hexagonal MoP (molybdenum phosphide) (space group P-6m2), isolated 0.65 nm thick (11-20) slab, slab of 4 atomic layers, ordered O adlayer (5.6 atoms/nm²) on the top surface, 300 K, transport along [0001] by r2SCAN meta-GGA (remark: not checked against measurements; a lower magnetic state may have been missed; magnetic here, unlike the bulk, perhaps spuriously; functionals differ widely on its moments; very sensitive to the Fermi level; another spin state competes) => ballistic-limit G/W (chemical potential shift Δμ = -0.2 eV) 4.31 G₀/nm, ballistic-limit G/W (chemical potential shift Δμ = -0.1 eV) 3.49 G₀/nm, ballistic-limit G/W (chemical potential shift Δμ = +0.1 eV) 4.04 G₀/nm, ballistic-limit G/W (chemical potential shift Δμ = +0.2 eV) 5.01 G₀/nm
Al3Ir (space group P63/mmc), free-standing 1.2 nm thick (10-10) film, 10 atomic layers, both faces Al-terminated, 300 K, current along [1-210] by PBEsol on rescaled r2SCAN geometries (remark: not checked against measurements; partly reconstructed from the ideal cut) => G_ball/W 5.50 G₀/nm, area-specific ballistic conductance G_bal/A 0.355 ×10¹⁵ S/m², area-normalized ballistic conductance relative to bulk 1.32, σ/σ_bulk in the constant relaxation time approximation with τ = τ_bulk 1.11
AuAl2 (space group Fm-3m), free-standing 0.8 nm thick (100) film, 5 atomic layers, both faces Al-terminated, 300 K, current along [011] by PBEsol + non-self-consistent spin-orbit coupling on rescaled r2SCAN geometries (remark: not checked against measurements) => G_ball/W 7.56 G₀/nm, area-specific ballistic conductance G_bal/A 0.732 ×10¹⁵ S/m², area-normalized ballistic conductance relative to bulk 1.10, σ/σ_bulk in the constant relaxation time approximation with τ = τ_bulk 0.721
cubic Pt-Al compound PtAl2 (space group Fm-3m), isolated 1.08 nm thick (100) slab, 7 atomic planes, both outermost planes Al, [001] transport at 300 K by r2SCAN meta-GGA (remark: not checked against measurements) => ballistic-limit G/W (chemical potential shift Δμ = -0.2 eV) 11.0 G₀/nm, ballistic-limit G/W (chemical potential shift Δμ = -0.1 eV) 11.0 G₀/nm, ballistic-limit G/W (chemical potential shift Δμ = +0.1 eV) 9.22 G₀/nm, ballistic-limit G/W (chemical potential shift Δμ = +0.2 eV) 10.0 G₀/nm